Simulation summary

formula	functional	remark	dens. [g/cm³]
amorphous indium germanium oxide (In0.87Ge0.13O1.565)	r2SCAN+rVV10	a learned potential made the glass	6.54